DFT-r2SCAN predicts that the (1 1 0) face of tetragonal In8Se (space group I4/mmm) (16.0 Å film) has a surface energy of 0.26 J/m².

HISS predicts that the (10-10) face of hexagonal UPt3 (space group P63/mmc) (9.8 Å film) (remark: doubtful: it includes the strain energy of another functional's geometry) has a surface energy of 1.15 J/m².

MACE-MPA-0 (machine-learned potential) predicts that the (0 0 1) face of monoclinic CaMgAuAl (space group C2/m) (22.7 Å film) has a surface energy of 0.82 J/m².

MACE-MPA-0 (machine-learned potential) gives the (0 1 0) face of orthorhombic Ta5Pt (space group Cmmm) (6.7 Å film) a surface energy of 2.79 J/m².

DFT-PBEsol predicts that the (11-20) face of rhombohedral YNi2CuGa4 (space group R-3m) (4.1 Å film) has a surface energy of 1.36 J/m².

HISS+SOC gives the (10-10) surface of delafossite CuGaO2 (space group R-3m) (6.9 Å film) (remark: doubtful: it includes the strain energy of another functional's geometry) a surface energy of 2.47 J/m².

EAM (force field) predicts that the (1 1 0) face of tetragonal FePt4Pd4 (space group I4/mmm) (5.8 Å film) has a surface energy of 1.72 J/m².

MACE-MPA-0 (machine-learned potential) gives the (10-10) face of hexagonal Ba2LaAg6 (space group P6/mmm) (14.4 Å film) a surface energy of 0.57 J/m².